compound & space group & method & mean distance from the La site to its 6 nearest neighbours [Å] \\
\hline
LaWN3 & P21/m & DFT-PBEsol & 2.502 \\
monoclinic LaAlTa2O8 & P2/m & DFT (r2SCAN) & 2.377 \\
monoclinic La4SiSeS2 & P2/m & DFT (r2SCAN) & 3.025 \\
monoclinic Cs2KLa3Te6 & C2/m & DFT (r2SCAN) & 3.263 \\